Calculated properties

| Formula | Symmetry | Case | Theory | Remark | Result |
|---|---|---|---|---|---|
| Hf2FePtSb2 | I-42d | neutral Fe-on-Sb antisite, 24-atom cell | r2SCAN | doubtful | total spin moment per cell 3.001 μB; maximum spin magnetic moment on a single atom 3.278 μB |
| thortveitite-type In₂Ge₂O₇ | #12 | Rh substituting for Ge, 1 in 8 | r2SCAN-L | - | total spin moment per cell 1 μB; maximum spin magnetic moment on a single atom 0.572 μB |
| ZrIn₂Ga intermetallic | #139 | (100) face, 8.2 Å film | WC | - | electron work function 4.24 eV |
| TiBi₄ intermetallic | #15 | Zr substituting for Ti, 1 in 6 | PBEsol | - | substitution energy -0.10 eV |
| CoCuAl | F-43m | Cd substituting for Cu, 1 in 16 | PBEsol | doubtful: the cells may be in different spin or electronic states, so their differences needn't come from the stated change | substitution energy 1.05 eV |
| cadmium mercury telluride CdHg₆Te₇ | #1 | - | HSE06 | - | calculated HOMO-LUMO energy gap ΔE_HL 0.191 eV |
| Hf₂Pt₉Bi intermetallic | #123 | - | optB86b-vdW | - | electronic DOS in a window of about ±0.4 eV centered on the Fermi energy 0.445 states/eV per atom |
| barium calcium ruthenium oxide Ba₂CaRuO₆ | #87 | S substituting for O (site 2 of 2), 1 in 18 | SOGGA | not the ground state | electronic DOS in a window of about ±0.4 eV centered on the Fermi energy 0.474 states/eV per atom; spin polarization near E_F 38.42 %; total spin moment per cell 4.509 μB; maximum spin magnetic moment on a single atom 1.257 μB |
| Ca₄Ag₂Ga intermetallic | #166 | (101̄1) face, 13.1 Å film | r2SCAN | - | electron work function 2.67 eV |
| RhNi₃Al₄ intermetallic | #123 | (110) face, 8.2 Å film | PBEsol | - | electron work function 4.84 eV |
| Fe2Al | P-3m1 | (0001) surface, 5.1 Å film | PBEsol+SOC | - | electronic DOS in a window of about ±0.2 eV centered on the Fermi energy 0.773 states/eV per atom; maximum spin magnetic moment on a single atom 2.319 μB; largest orbital moment magnitude on any atom 0.061 μB |
| Ga₂Al₃BAs₆ | #8 | neutral B vacancy, 72-atom cell, from the pure elements | PBEsol | - | formation energy 1.04 eV |
| Hf5Ru4In | P4/mmm | (110) surface, 4.5 Å film | PBEsol | - | calculated E_g 0.00 eV |
| rhodium bismuth sulfide RhBiS₂ | #166 | neutral Rh on the Bi site, 28-atom cell, from the pure elements | LDA | doubtful: it includes the strain energy of another functional's geometry | formation energy 0.62 eV |
| sodium gallium fluoride Na₂GaF₅ | #12 | - | HSE06 | - | volume per atom 13.3 Å3/atom |
| Ir₂Rh intermetallic | #139 | (110) face, 9.5 Å film | r2SCAN | - | mean nearest-neighbor separation 2.643 Å; height difference between the highest and lowest nuclei in the film 7.540 Å; minimum interatomic distance 2.617 Å |
| barium calcium bismuth oxide Ba₂CaBiO₆ | #148 | - | PBEsol | - | electronic DOS in a window of about ±0.4 eV centered on the Fermi energy 0.823 states/eV per atom |
| Ca₂Ni intermetallic | #62 | - | PBEsol | - | electronic DOS in a window of about ±0.4 eV centered on the Fermi energy 0.796 states/eV per atom |
| ordered In₀.₅Ga₀.₅Sb | #6 | S substituting for Sb (site 5 of 6), 1 in 12 | LDA | - | calculated HOMO-LUMO energy gap ΔE_HL 0.000 eV |
| calcium lanthanum cobalt arsenide CaLaCo₄As₄ | #123 | (101) face, 3.7 Å film | r2SCAN | - | electronic DOS in a window of about ±0.2 eV centered on the Fermi energy 0.456 states/eV per atom; spin polarization near E_F -14.60 %; maximum spin magnetic moment on a single atom 1.612 μB |
| LaFI₂ | - | 2D form | LDA | - | EA 4.07 eV |
| sodium lithium zinc oxide NaLiZnO₂ | #156 | Cu substituting for Zn, 1 in 9 | HSE06 | doubtful | calculated largest eigenvalue gap in the neighborhood of the Fermi level 2.841 eV |
| ruthenium iridium silicide RuIr₂Si₂ | #164 | (101̄1) face, 11.4 Å film | r2SCAN+SOC | - | electronic DOS in a window of about ±0.2 eV centered on the Fermi energy 0.564 states/eV per atom |
| KLaGeSe₄ | #4 | neutral Se vacancy (site 1 of 4), 28-atom cell, from the pure elements | r2SCAN | - | formation energy 1.79 eV |
| Mg7AgSi4 | P-1 | close pair | OFR2 | - | electronic DOS in a window of about ±0.4 eV centered on the Fermi energy 0.272 states/eV per atom |
| CaAuAl₂ intermetallic | #63 | (001) face, 7.0 Å film | HSE06 | - | calculated E_g 0.00 eV |
| vanadium gallium carbide V₂GaC | #194 | Fe substituting for Ga, 1 in 8 | r2SCAN+rVV10 | - | substitution energy 1.07 eV |
| AuInSn intermetallic | #216 | - | r2SCAN | - | a-axis length 6.652 Å; density 9.715 g/cm3; mean nearest-neighbor separation 2.880 Å; average distance from Au to its 8 nearest neighbors 2.880 Å |
| tantalum vanadium nitride TaV₂N | #12 | (010) face, 4.4 Å film | r2SCAN | - | electronic DOS in a window of about ±0.2 eV centered on the Fermi energy 0.906 states/eV per atom |
| zirconium aluminum tin antimonide Zr₁₀AlSnSb₄ | #97 | - | r2SCAN | - | enthalpy of formation -0.77 eV per atom |
| Pd₆AgAlGa intermetallic | #42 | - | vdW-DF-cx | doubtful: it includes the strain energy of another functional's geometry | formation energy referenced to the Fmmm phases of Pd₆AgAl₂ and Pd₆AgGa₂ 0.135 meV/atom |
| copper oxide Cu₂O | #63 | (100) face, 11.0 Å film | HSE12s | doubtful: it includes the strain energy of another functional's geometry | surface energy 0.48 J m-2 |